Calculated properties

HSE06 on r2SCAN geometries run on a-In–Ga–Zn–O with cation ratio In:Ga:Zn = 4:2:3, Ga atom (bonded to 4 O; 3.65 Å from the defect) at an O vacancy (charge 0; the missing O was bonded to 3 In; nearest metals In at 1.5 Å, In at 2.1 Å, In at 2.5 Å, Zn at 2.8 Å and Zn at 3.3 Å) (remark: such values missed their lab check; a learned potential made the glass) finished: ⁷¹Ga quadrupolar coupling constant C_Q = 17.0 MHz
HSE06 on r2SCAN geometries run on underdense amorphous InGaZnO4 of density 5.53 g/cm³, Ga atom (bonded to 4 O at 1.78 to 1.90 Å), quenched, defect-free, sample ID 7 (remark: such values missed their lab check; a learned potential made the glass) finished: ⁷¹Ga quadrupolar coupling constant C_Q = -16.0 MHz
r2SCAN run on amorphous Ga-Zn oxide (Ga:Zn = 1:2), Ga atom (bonded to 4 O at 1.81 to 1.92 Å) (the higher in coupling of 2 such), defect-free, quenched sample 1 (remark: such values missed their lab check; a learned potential made the glass) finished: ⁷¹Ga quadrupolar coupling constant C_Q = -18.6 MHz, ηQ = 0.76
HSE06 on r2SCAN geometries run on a-In–Ga–Zn–O with cation ratio In:Ga:Zn = 4:1:1, Ga atom (bonded to 5 O; 3.16 Å from the defect) at an O vacancy holding one H (charge +1; as H on metal; the missing O was bonded to 3 In and 1 Ga; nearest metals In at 2.2 Å, In at 2.3 Å, Zn at 2.8 Å, In at 2.8 Å and Ga at 3.3 Å) (remark: such values missed their lab check; a learned potential made the glass; the sign means little, as η is near 1) finished: ⁷¹Ga quadrupolar coupling constant C_Q = 6.6 MHz
LAK on r2SCAN geometries run on a-Ga2O3, Ga atom (bonded to 4 O; 3.85 Å from the defect) at an O vacancy (charge +2; the missing O was bonded to 3 Ga; nearest metals Ga at 1.9 Å, Ga at 2.1 Å, Ga at 2.3 Å, Ga at 3.0 Å and Ga at 3.1 Å) (remark: such values missed their lab check; a learned potential made the glass; includes a lasting rearrangement of the glass) finished: ⁷¹Ga quadrupolar coupling constant C_Q = 22.1 MHz
LAK on r2SCAN geometries run on a-In–Ga–Zn–O with cation ratio In:Ga:Zn = 2:1:1, Ga atom (bonded to 4 O; 2.56 Å from the defect) at interstitial H (charge +1; as a hydroxyl; nearest metals In at 2.4 Å, In at 2.5 Å, Ga at 2.6 Å, In at 2.8 Å and In at 3.0 Å) (remark: such values missed their lab check; a learned potential made the glass) finished: ⁷¹Ga quadrupolar coupling constant C_Q = -17.2 MHz
r2SCAN run on amorphous In-Ga-Zn oxide (In:Ga:Zn = 5:1:6), Ga atom (bonded to 5 O; 3.08 Å from the defect) at interstitial H (charge -1; as H on metal; nearest metals Zn at 1.6 Å, In at 2.0 Å, Zn at 3.0 Å, Ga at 3.1 Å and Zn at 3.2 Å) (remark: such values missed their lab check; a learned potential made the glass; usually not the lowest form at this charge; the sign means little, as η is near 1) finished: ⁷¹Ga quadrupolar coupling constant C_Q = -14.0 MHz, ηQ = 0.94
r2SCAN run on a-In–Ga–Zn–O with cation ratio In:Ga:Zn = 1:1:2, Ga atom (bonded to 4 O; 3.90 Å from the defect) at interstitial H (charge -1; as a hydroxyl; nearest metals Zn at 2.4 Å, Zn at 2.5 Å, In at 2.7 Å, Zn at 2.8 Å and Zn at 3.3 Å) (remark: such values missed their lab check; a learned potential made the glass; metals trap two of the electrons, and in HSE06 such forms are almost never as stable as charge +1; includes a lasting rearrangement of the glass) finished: ⁷¹Ga quadrupolar coupling constant C_Q = -14.6 MHz, ηQ = 0.44
LAK on r2SCAN geometries run on non-crystalline In-Ga oxide of metal composition In:Ga = 1:1, Ga atom (bonded to 5 O at 1.82 to 2.13 Å), quenched, defect-free, sample ID 1 (remark: such values missed their lab check; a learned potential made the glass) finished: ⁷¹Ga quadrupolar coupling constant C_Q = 17.3 MHz
LAK on r2SCAN geometries run on non-crystalline In-Ga oxide of metal composition In:Ga = 1:5, Ga atom (bonded to 4 O at 1.80 to 1.91 Å), quenched, defect-free, sample ID 2 (remark: such values missed their lab check; a learned potential made the glass) finished: ⁷¹Ga quadrupolar coupling constant C_Q = 16.1 MHz
HSE06 on r2SCAN geometries run on a-In–Ga–Zn–O with cation ratio In:Ga:Zn = 1:3:6, Ga atom (bonded to 4 O at 1.81 to 1.91 Å), quenched, defect-free, sample ID 4 (remark: such values missed their lab check; a learned potential made the glass) finished: ⁷¹Ga quadrupolar coupling constant C_Q = 20.4 MHz
r2SCAN run on a-In–Ga–Zn–O with cation ratio In:Ga:Zn = 2:3:1, Ga atom (bonded to 4 O at 1.80 to 1.89 Å) (the higher in coupling of 2 such), quenched, defect-free, sample ID 1 (remark: such values missed their lab check; a learned potential made the glass; the sign means little, as η is near 1) finished: ⁷¹Ga quadrupolar coupling constant C_Q = 16.2 MHz, ηQ = 0.93